DFT results

Within DD-r2SCAN, a N–F defect pair (N(O)–F(O)) in ordered Hf₀.₅Zr₀.₅O₂ (space group Pc, no. 7) (ordered alloy, ground-state structure in each charge state) (remark: not checked against measurements) is found to have a relaxation volume of the defect with charge 0 of 2.3 Å^3, a formation energy sensitivity to equibiaxial tensile strain in the (001) plane for the defect with charge 0, ∂E_form/∂ε of -27 meV/% and a strain coefficient of the formation energy for uniaxial stress along [100], tension positive, charge state q = 0 of 1 meV/%. Within DD-RSH-CAM, a N interstitial (Nᵢ) in Pb₂ZrTiO₆ (space group R3m, no. 160) is found to have a distance between N and its nearest neighbor O in the +3 charge state of 1.24 Å, a distance between N and its nearest neighbor O in the 0 charge state of 1.32 Å and a distance between N and its nearest neighbor O in the -1 charge state of 1.43 Å. gaseous HfF(NH2) (name: amidofluorohafnium) was studied in ωB97M-V without VV10//ωB97X-D3(BJ) (remark: not checked against measurements; the spin-orbit correction may lower a closed shell slightly too much), where its isotropic static electronic polarizability equals 12.3 Å^3. Within LAK on r2SCAN geometries, an O atom (bonded to 3 In and 1 Zn; 3.99 Å from the defect) at an O vacancy holding one H (charge -1; as H on metal; the missing O was bonded to 2 Ga and 1 Zn; nearest metals Zn at 1.4 Å, Ga at 1.4 Å, Ga at 2.0 Å, Zn at 3.4 Å and Zn at 3.7 Å) in amorphous InGaZnO₄ quenched at 3 K/ps (remark: such values missed their lab check; a learned potential made the glass; it may ionize in a larger cell; metals trap two of the electrons, and in HSE06 such forms are almost never as stable as charge +1) is found to have a ¹⁷O C_Q of 1.79 MHz.